Calculated properties

Compound  Symmetry  Case  Method  Remark  Result  lab value
Hf2Ti2Al3  P6/mmm  -1.5% uniaxial strain along [1-100]  DFT (r2SCAN)  -  N(E) within ~0.2 eV of EF 0.449 states/eV per atom; energy relative to the unstrained structure 3.220 meV per atom; uniaxial stress (+ tensile, − compressive) -3.683 GPa  -
Ag2CdSiS3Te  Cm  -  r²SCAN0  -  computed bandgap energy 2.49 eV  -
Zr3Hf2S7Se3  P3m1  -  PET-OMAD-S+D3(BJ) (machine-learned potential)  -  elastic modulus C44 21.24 GPa; Poisson's ratio (Voigt–Reuss–Hill average) 0.216  -
PbZn6S7  R3m  -  DFT (r2SCAN)  -  enthalpy of formation -0.87 eV atom⁻¹  -
NaInAs  C2/m  -1% biaxial strain in the (001) plane  DFT (PBEsol)  -  average volume per atom 24.4 Å³ per atom  -
Sn6H16O4P2  P-1  +0.75% biaxial strain in the (100) plane  rVV10  doubtful: it relaxed to a cell whose proportions differ from the given one's by over 8%  electron effective mass m* 0.53 m₀  -
CePt4In  F-43m  +1% biaxial strain in the (001) plane  DFT (r2SCAN)  -  computed bandgap energy 0.00 eV  unstrained CePt4In (cubic, F-43m): band gap 0 eV (a metal, no gap)
WC-type ruthenium monoboride  -  at 4.5 GPa  PBEsol+DMFT  -  largest paramagnetic-state d-shell local moment at long times 0.046 μB; maximum equal-time d-shell moment 1.505 μB; effective mass enhancement 1.123  -
YCoGa5  P4/mmm  on the lattice of UCoGa5  r²SCAN+rVV10  -  N(E) within ~0.2 eV of EF 0.242 states/eV per atom  -
CPb3  Pmmn  -  OFR2  -  computed bandgap energy 0.00 eV  -
Nb3Si5C8  P3m1  +1.2% uniaxial strain along [1-100]  DFT (r2SCAN)  -  a-axis length 3.209 Å; cell parameter along the c axis 21.54 Å; D_calc 4.486 g/cm³; average nearest-neighbor distance 1.939 Å; minimum first-shell coordination distance d_min of Si 1.877 Å; longest Si bond length in the first coordination shell 1.956 Å  -
Fe9Al2Si  P-3m1  -  DFT (PBEsol)  -  N(E) within ~0.4 eV of EF 0.744 states/eV per atom; spin polarization around the Fermi energy -29.59 %; largest on-site spin moment 2.273 μB  -